Calculated properties

Compound; Space group; Functional; Result
monoclinic Al2 S1 Zr4; C2/m; DFT (r2SCAN); volume 20.0 Å³ per atom
ScPd5Se; P4/mmm; DFT (r2SCAN); "density 9.47 g/cm³; energy above competing phases 30 meV/atom; cohesive energy 4.49 eV/atom; states at Fermi level 0.52 per eV per atom"